single Cu adatom on monolayer h-BN
functional: transition-state theory on rev-vdW-DF2 with r2SCAN+rVV10's prefactor
remark: the same calculation in r2SCAN+rVV10 missed its lab check on barriers; only a scale, as the barrier is under 3 kT
rate per path of hopping in the easiest direction (100 °C): 1.1e+11 s⁻¹
rate per path of hopping in the easiest direction (250 °C): 2.5e+11 s⁻¹
rate per path of hopping in the easiest direction (400 °C): 4e+11 s⁻¹

amorphous In-Ga-Zn oxide (In:Ga:Zn = 4:2:3), In atom (bonded to 5 O; to 6 O without the defect; 2.77 Å from the defect) at an O vacancy holding two H (charge +2; as one H on metal and a hydroxyl; the missing O was bonded to 3 In and 1 Zn; nearest metals In at 2.0 Å, Zn at 2.1 Å, In at 2.3 Å, In at 2.7 Å and Ga at 3.1 Å)
functional: HSE06 on r2SCAN geometries
remark: such values missed their lab check, which had only other elements; a learned potential made the glass
quadrupole coupling C_Q of ¹¹⁵In: 228 MHz

Mo(OH)Cl4 + H → MoCl4 + H2O reaction with all species adsorbed on Mo(321)
functional: harmonic transition-state theory on rev-vdW-DF2
remark: this method missed its lab check on barriers; only an estimate, as no saddle converged
log10 of the forward rate constant in s⁻¹ (200 °C, per site at unit coverages): 4.6
log10 of the forward rate constant in s⁻¹ (300 °C, per site at unit coverages): 6.6
log10 of the forward rate constant in s⁻¹ (400 °C, per site at unit coverages): 7.9

gas-phase dissociation YH(OMe)2 → YH(OMe) + OCH3
functional: CCSD(T)//ωB97X-D3(BJ)
remark: not checked against measurements
bond dissociation energy at 0 K: 5.04 eV

Ni/Si-terminated NiSi(111) with one Ni atom 0.3 Å below the surface replaced by As, b < a < c setting, As relaxes off-site
functional: BEEF-vdW on rescaled rev-vdW-DF2 geometries
remark: the same calculation in rev-vdW-DF2 missed its lab check on pure metals
substitution energy (As taken from gaseous AsH3 minus 3/2 H2, Ni returned to ferromagnetic solid Ni): -0.36 eV

a-SiO2 surface at a coverage of 4.1 OH/nm², band of the O-H stretch of hydrogen-bonded OH bonded to Si (the higher in wavenumber of 2 such; 2 modes per cell) at the reacting site after the step O-SiHCl2* + H2O → O-SiHCl(OH)* + HCl (earlier: SiHCl3 binds at O-H and loses Cl as HCl), cell area 1.5 nm²
functional: r2SCAN+rVV10
remark: one small patch, and a learned potential made the glass; the product may have lower forms
mean length of the stretching bonds: 0.979 Å
Cartesian force constant between the bond's two atoms (along the bond): 41.6 eV/Å²
hydrogen-bond length from H to O: 1.83 Å

gaseous bis(acetylacetonato)palladium (Pd(acac)2), O atom (bonded to C and Pd; one of 4 alike), free molecule
functional: r2SCAN ΔSCF on r2SCAN+rVV10 geometries
remark: its lab check passed, but lacked some of these elements
core-level O 1s binding energy (from the vacuum level, calibrated to one measured line): 537.12 eV
core-level O 1s binding-energy shift (relative to O bonded to 2 H in gaseous H2O): -2.78 eV
initial-state part of the O 1s shift (relative to O bonded to 2 H in gaseous H2O): 0.20 eV
final-state (screening) part of the O 1s shift (relative to O bonded to 2 H in gaseous H2O): -2.98 eV

amorphous phase of Zr2Al2O7, reaction Al-O + NH3 → Al-NH2 + H-O of one molecule with one Al-O bond, attack at Al with 5 O nearest neighbors, breaking a typical 1.78 Å bond to O, which has 2 Al and 1 Zr neighbors and bond angles of 95° and 136° with that bond
functional: PBE0-D3(BJ) on r2SCAN+rVV10 geometries
remark: barely checked against measurements; a learned potential made the glass; other bonds change too; probably about 0.2 eV too low, to judge by coupled cluster on molecules; the search is unsure in glasses with a metal; the attacked bond doesn't fully break
activation barrier (from the molecule's lowest state beside the bond): 1.05 eV

gaseous IrCp(CNMe), name: (cyclopentadienyl)(methyl isocyanide)iridium
functional: B2GP-PLYP-D3(BJ)//ωB97X-D3(BJ)
remark: not checked against measurements
anion vertical detachment energy: 1.83 eV

C2* decomposition to 2 C* over NiSi2(111) with Si termination
functional: optB88-vdW//rev-vdW-DF2
remark: not checked against measurements
reaction energy (each species adsorbed separately): 1.67 eV

perovskite KTaO3, (001) film at +3% biaxial strain, space group Amm2, pseudocubic axes a ≤ b
functional: r2SCAN+rVV10
remark: not checked against measurements
mean polar displacement of Ta along a: 0.134 Å
mean polar displacement of Ta along b: 0.134 Å
mean polar displacement of Ta along c: 0.000 Å

HCHO* → HCO* + H* on the Sc/Si-terminated ScSi(010) surface (lattice constants c < a < b)
functional: rev-vdW-DF2
C-H distance in the transition state (breaking bond): 1.92 Å
magnitude of the transition state's imaginary frequency (rigid slab): 674 cm-1
net Bader charge on the adsorbate in the transition state: -1.30 e
zero-point correction to the forward barrier: -0.19 eV

N2H4 adsorbed on W(110)-(2×1)-O with 0.5 ML O in threefold hollows, molecular adsorption, coverage 0.88 nm⁻²
functional: RPBE
shortest bond from adsorbate N to surface W: 2.35 Å

substrate-free ultrathin HfO2 film (polar orthorhombic Pmn21 parent phase, (011) orientation, 5 cation layers), 3.4 × 5.1 × 3.8 Å cell setting, +1.5% equibiaxial strain, adsorbate-free
functional: r2SCAN+rVV10
remark: not checked against measurements
spacing between cation layers 1 and 2 (counted from the polarization's positive face): 2.881 Å
spacing between cation layers 2 and 3 (counted from the polarization's positive face): 2.912 Å
spacing between cation layers 3 and 4 (counted from the polarization's positive face): 2.912 Å
spacing between cation layers 4 and 5 (counted from the polarization's positive face): 2.881 Å

H loss from adsorbed Mo(NH3) to give Mo(NH2)* and H* on β-Mo2N(001) with Mo/N termination
functional: RPBE//rev-vdW-DF2
remark: this method puts whole depositions too far uphill
reaction energy (each species adsorbed separately): -0.24 eV

BN adsorbed on the Al-terminated Al3Ti(110) surface
functional: optB88-vdW//rev-vdW-DF2
remark: the same calculation in rev-vdW-DF2 missed its lab check
formation energy (against BH3(g), NH3(g) and H2(g)): -1.08 eV